Task: estimate the PET-MAD-S 1.6 (machine-learned potential) result for Sc substituting for W in W2C (P-31m) (1 in 18).
Answer: energy of substitution -1.51 eV

Task: estimate the DFT-LDA result for Cl substituting for O in Ca6Mg2O (Fm-3m) (1 in 4) (remark: doubtful: it includes the strain energy of another functional's geometry).
Answer: energy of substitution 2.78 eV

Q: What does r²SCAN give for Ta substituting for Ti in cubic TiS2 (Fd-3m) (1 in 16)?
A: The energy of substitution is 0.60 eV.

Task: estimate the r2SCAN+rVV10 result for a Pt substitutional on Ta (PtTa) in γ′-TaCo3 (1 in 8).
Answer: energy of substitution 0.72 eV

Q: What does SCAN+rVV10 give for Os substituting for Fe (site 2 of 4) in Fe13Ge3 (Pm-3m) (1 in 26) (remark: doubtful: it includes the strain energy of another functional's geometry)?
A: The energy of substitution is 0.69 eV.

Q: What does GGA-PBEsol give for an Al substitutional on Cd (AlCd) in Ag2CdSnSe4 (Pm) (1 in 4)?
A: The energy of substitution is -1.20 eV.

Task: estimate the MACE-MPA-0 (machine-learned potential) result for an Ag substitutional on Zn (AgZn) in Mg2CdZnO4 (P-4m2) (1 in 8).
Answer: energy of substitution 3.05 eV

Task: estimate the BEEF-vdW result for K substituting for Ti in Ti3Sn (Pm-3m) (1 in 24) (remark: doubtful: it includes the strain energy of another functional's geometry).
Answer: energy of substitution 3.63 eV

Task: estimate the r²SCAN result for a P substitutional on As (PAs) (next to 1 Al and 3 Ga) in GaAl5As3Sb3 (P3m1) (1 in 12).
Answer: energy of substitution 0.05 eV

Q: What does GGA-PBEsol give for a Hg substitutional on Zn (HgZn) in ZnGa2SSe3 (P1) (1 in 5)?
A: The energy of substitution is 1.00 eV.

Q: What does r²SCAN give for a Mg substitutional on Bi (MgBi) in PtPdAuBi (F-43m) (1 in 8)?
A: The energy of substitution is -1.29 eV.

Q: What does PET-OMat-S (machine-learned potential) give for a Co substitutional on Ni (CoNi) in ScNi2B (P3212) (1 in 18)?
A: The energy of substitution is 0.15 eV.